{"compound": "Zr3Au2In", "space_group": "P4/mmm, No. 123", "method": "HSE06", "density of states within about 0.2 eV of the Fermi energy [states/eV per atom]": 0.735}
{"compound": "Fe4Co", "space_group": "Fmmm", "system": "(001) surface, 9.9 Å film", "method": "BEEF-vdW", "density of states within about 0.2 eV of the Fermi energy [states/eV per atom]": 0.856, "spin polarisation of the electronic states near the Fermi level [%]": -59.26, "maximum spin magnetic moment on a single atom [μB]": 2.682}
{"compound": "Co7Ni2", "space_group": "P-31m, No. 162", "system": "(10-10) face, 11.0 Å film", "method": "PBEsol", "density of states within about 0.2 eV of the Fermi energy [states/eV per atom]": 1.132, "spin polarisation of the electronic states near the Fermi level [%]": -70.04, "maximum spin magnetic moment on a single atom [μB]": 1.881}
{"compound": "Ba2ZnAl2", "space_group": "Immm, No. 71", "system": "(010) face, 6.8 Å film", "method": "EV93", "remark": "doubtful", "density of states within about 0.2 eV of the Fermi energy [states/eV per atom]": 0.927}
{"compound": "Ti3Ru2", "space_group": "P4/mmm, No. 123", "system": "(110) face, 8.6 Å film", "method": "r2SCAN+D3(BJ)-ATM", "density of states within about 0.2 eV of the Fermi energy [states/eV per atom]": 0.689}
{"compound": "Gd2CCl", "space_group": "R-3m, No. 166", "method": "HSE06", "density of states within about 0.2 eV of the Fermi energy [states/eV per atom]": 0.221, "spin polarisation of the electronic states near the Fermi level [%]": 2.14, "maximum spin magnetic moment on a single atom [μB]": 7.088}
{"compound": "BaNi2Ge", "space_group": "R-3m, No. 166", "method": "r2SCAN+rVV10", "density of states within about 0.2 eV of the Fermi energy [states/eV per atom]": 0.714, "⟨vF⟩ [10⁵ m/s]": 4.128}
{"compound": "Pd8AgGa2", "space_group": "C2/m, No. 12", "system": "(110) face, 7.6 Å film", "method": "r2SCAN", "density of states within about 0.2 eV of the Fermi energy [states/eV per atom]": 0.469}
{"compound": "VCoNi2Si5", "space_group": "Imm2, No. 44", "system": "(010) face, 7.6 Å film", "method": "TM", "density of states within about 0.2 eV of the Fermi energy [states/eV per atom]": 0.418}
{"compound": "NiSnSb", "space_group": "Pmn21, No. 31", "system": "(110) face, 8.7 Å film", "method": "r2SCAN", "density of states within about 0.2 eV of the Fermi energy [states/eV per atom]": 0.427}
{"compound": "Ba2TiMnSe6", "space_group": "P-3m1, No. 164", "method": "PBEsol", "remark": "not the ground state", "density of states within about 0.2 eV of the Fermi energy [states/eV per atom]": 0.344, "spin polarisation of the electronic states near the Fermi level [%]": -7.12, "elastic stiffness constant C11 [GPa]": 72.58, "elastic stiffness constant C12 [GPa]": 35.43, "elastic stiffness constant C13 [GPa]": 23.62, "elastic stiffness constant C33 [GPa]": 88.41}
{"compound": "RuRh2Pd", "space_group": "R-3m, No. 166", "system": "(11-20) face, 4.0 Å film", "method": "r2SCAN", "density of states within about 0.2 eV of the Fermi energy [states/eV per atom]": 1.711}
{"compound": "RuS", "space_group": "P4/nmm, No. 129", "method": "optB88-vdW", "density of states within about 0.2 eV of the Fermi energy [states/eV per atom]": 0.318, "⟨vF⟩ [10⁵ m/s]": 4.933}
{"compound": "CrGeO4", "space_group": "I41md, No. 109", "system": "(110) face, 8.8 Å film", "method": "PBEsol", "density of states within about 0.2 eV of the Fermi energy [states/eV per atom]": 0.312, "spin polarisation of the electronic states near the Fermi level [%]": 100, "maximum spin magnetic moment on a single atom [μB]": 1.985}
{"compound": "V5W2Cr", "space_group": "I4/mmm, No. 139", "system": "(100) face, 8.5 Å film", "method": "HSE06", "density of states within about 0.2 eV of the Fermi energy [states/eV per atom]": 0.843}
{"compound": "Hf4InC2Sb", "space_group": "P-6m2, No. 187", "system": "(11-20) face, 6.7 Å film", "method": "r2SCAN", "density of states within about 0.2 eV of the Fermi energy [states/eV per atom]": 0.497}